DFT results

Q: What does r2SCAN give for Mo$_{3}$CrRh$_{11}$Pt [Amm2, no. 38]?
A: The density ρ is 12.35 g/cm^3, the decomposition energy ΔE$_{d}$ (compound minus competing phases) is 25 meV atom⁻¹, the atomization energy per atom is 5.60 eV/atom and the electronic DOS g(E$_{F}$) is 0.91 per eV per atom.